Calculations on oxygen vacancy in low-density amorphous InGaZnO4 (5.53 g/cm³) (sample #4, 168 atoms) with DD-PBE0 (remark: a learned potential made the glass; not checked against measurements; the highest saddle's energy is only estimated; corrected for the glass's own relaxation) yield a long-range diffusion barrier relative to the most stable site, q = +2 of 1.25 eV.